1. Ge₄SnC₃ (space group P3m1): DFT-HSE06 calculated energy gap 0.00 eV